{"formula": "TiSi2 thermal ALD with sequential TiF4 and SiH3N(CH3)2 pulses on Si-terminated C54-type TiSi2(111)", "case": "doses: 10 Pa for 2 s then 100 Pa for 10 s, with 5 s purges", "xc": "a mean-field microkinetic model on r2SCAN+rVV10//rev-vdW-DF2 (worse than guessing on published processes)", "remark": "this model missed its lab check; some by-products' volatility is assumed; saturation is unsure, as dense layers rebuild the surface; self-limited growth, with solid C favoured; the outcome rests on a by-product's vapour pressure, which is very unsure", "net GPC (Si, 400 °C) [atoms/nm²]": 0.32, "net GPC (Ti, 400 °C) [atoms/nm²]": 0.16}
{"formula": "thermal-mode ALD of WSi2, step 1 W(CH3)6, step 2 Si2H6, on the Si-terminated tetragonal WSi2(112) growth surface", "case": "doses: 10 Pa for 2 s then 100 Pa for 10 s, with 5 s purges", "xc": "a mean-field microkinetic model on optB88-vdW//rev-vdW-DF2 (worse than guessing on published processes)", "remark": "this model missed its lab check; growth from the precursor alone may be false; the model has no sink for the precursor's carbon, so any that stays limits growth; saturation is unsure, as dense layers rebuild the surface; no growth of WSi2, with solid C favoured; that may be false, as this functional puts deposition too far uphill; not yet steady", "net GPC (Si, 200 °C) [atoms/nm²]": 0.0052, "net GPC (W, 200 °C) [atoms/nm²]": 0.00}
{"formula": "TaBr5/SiCl4/H2 thermal ALD of TaSi2 (dosed in that order) on Si-terminated TaSi2(10-12)", "case": "doses: 10 Pa for 2 s then 100 Pa for 10 s then 100 Pa for 10 s, with 5 s purges", "xc": "a mean-field microkinetic model on r2SCAN+rVV10//rev-vdW-DF2 (worse than guessing on published processes)", "remark": "this model missed its lab check; some by-products' volatility is assumed; etching; that may be false, as this functional puts deposition too far uphill", "net GPC (Si, 400 °C) [atoms/nm²]": -2.1, "net GPC (Ta, 400 °C) [atoms/nm²]": -1.1}